Simulation summary

DFT (r2SCAN) predicts that monoclinic CrHgSeO6 (C2) has a per-atom electron population of the occupied O(2p) states of 4.8 and a band center ε_2p − E_VBM of occupied O states of -3.55 eV. DFT (r2SCAN) gives orthorhombic PbNiY (Pnma) a N(E_F) of 0.49 per eV per atom.